crystal & symmetry & case & method & remark & result \\
\hline
MgZr2Sn & I4/mmm & - & r2SCAN-L & - & V/N 21.6 Å^3/atom \\
trigonal W2TiSiC4 & P3m1, trigonal & ε_biax = +2% in the (0001) plane & hybrid DFT (HSE06) & without LO-TO splitting & highest optical phonon frequency at Γ 707 cm⁻¹ \\